adsorbate-free Ru (0001) facet, O atom (bonded to C and Si, and to Ru of the surface) of intact adsorbed SiMe3(OMe), surface concentration Γ = 0.99 nm⁻² by r²SCAN ΔSCF on r²SCAN+rVV10 geometries (remark: its lab check passed, but had no case like this) => core-level O 1s binding energy (from the Fermi level, calibrated to one measured line) 532.56 eV
WF6 adsorbate on a hydroxylated monoclinic HfO2(-111) surface with terminal and bridging OH coverages of 2.3 and 2.3 per nm², respectively, non-dissociative adsorption, θ = 0.76 nm⁻² by HSE06-D3//r²SCAN+rVV10 (remark: not checked against measurements) => adsorption energy (negative if bound) -2.52 eV
amorphous InGaZnO4 with a low mass density of 4.75 g cm⁻³, O atom (bonded to 1 In and 3 Zn at 1.98 to 2.07 Å), non-defective cell, melt-quench realization 5 by HSE06 on r²SCAN geometries (remark: such values missed their lab check; a learned potential made the glass) => quadrupole coupling C_Q of ¹⁷O 3.10 MHz
(100) face of cubic TaN carrying 20.8 adsorbed chlorine atoms per nm², with no adsorbates beforehand, reaction 1/2 Cl2(g) → Cl(surface), simulation cell with a 0.77 nm² cross-section parallel to the surface by rev-vdW-DF2//r²SCAN+rVV10 (remark: not checked against measurements; a rebuilt layer, which a real surface needn't reach; r2SCAN+rVV10's magnetism here may be an artefact; the slab may be too thin; the starting surface has a lower form) => mean reaction energy (from zero up to this coverage) -2.10 eV, mean reaction energy (from 15.6 per nm² up to this coverage) -1.94 eV
wurtzite AlN with O on 6.25% of the anion sites and compensating vacancies on 2.08% of the cation sites, (0001) film at 0% biaxial strain, Al47N45O3 cell, single domain by GGA-PBEsol (remark: not checked against measurements) => piezoelectric constant e33 1.55 C/m², piezoelectric constant e31 -0.69 C/m², piezoelectric constant e15 -0.35 C/m², piezoelectric constant e31,f of a clamped film -1.17 C/m²
amorphous SiO2 with 4.1 OH per nm², RuO4 adsorbed on a full inhibitor layer of acetic acid (bound by AcOH + OH* → C2H3O2* + H2O; 3.4 per nm²), less one molecule per cell,, 1.45 nm² cell, gas at 10 Pa by transition-state theory on r²SCAN+rVV10 (remark: not checked against measurements; one patch of a glass that a learned potential made; the slab has a lower form; with estimated vibrations) => log10 of the equilibrium fractional coverage by the intact molecule, ignoring reactions (250 °C) -7.0
NO⁻ + O dissociation channel of electron attachment to an isolated NO2 molecule by CCSD(T)//ωB97X-D3(BJ) (remark: not checked against measurements) => thermochemical threshold energy at 0 K 3.01 eV
bare CoSi2(111), ending in a Si-Co-Si trilayer, Cl atom (in Cl2In; bonded to In) of reacted InCl3 (split into Cl2In (on Co and Si) and Cl (on Co and Si)), coverage 0.91 per nm² by r²SCAN on r²SCAN+rVV10 geometries (remark: other products may be lower; a charge-transfer final state, so the main line may lie higher) => Bader charge of Cl (with the core hole, counting its charge) 0.06 e, adsorbate's gain of Bader electrons with the core hole (which overstates the charge transfer) 0.71
gallium monophosphide (GaP), phosphorus-site vacancy, charge +2, spin 1/2, about C3v symmetry, nucleus: Ga with 4 P at 2.35 to 2.39 Å, 3.66 Å from the atom with the most spin, mean of 3 alike by DD-PBE0 on HSE06 geometries (remark: this charge is never the stable one) => net spin on the atom (in its Voronoi cell) 0.005 electrons
reaction [MoO4]²⁻ + H3PO4 ⇌ [MoO2(PO4)(OH)(H2O)]²⁻ in aqueous solution, ligand, in any protonation state: phosphate by r²SCAN-D4/SMD//B3LYP-D4 with no outer waters (remark: not checked against measurements, and ωB97M-V/SMD's mean absolute error on binding constants is 8.1 log units) => log10 of the equilibrium constant at 25 °C 7.1
aqueous conversion of [Cu(C3H3NS)(H2O)5]²⁺ (octahedral, doublet, ligand bound by 1 ring N) to [Cu(C3H3NS)(H2O)3]²⁺ (square planar, doublet, ligand bound by 1 ring N), balanced by liquid water; ligand, in any protonation state: thiazole by LC-ωPBE-D3(BJ)/SMD//B3LYP-D4 with no outer waters (remark: not checked against measurements) => standard Gibbs energy change at 25 °C 15.9 kJ/mol
zinc-blende GaAs (F-43m), Al on Ga's site, neutral, 1e20 defects/cm³ by r²SCAN + T-matrix and Boltzmann transport (remark: this method missed its lab check) => lattice thermal conductivity at 300 K (with only the defect's mass change) 37.4 W/(m K), lattice thermal conductivity at 300 K (with only the defect's force-constant change) 42.1 W/(m K)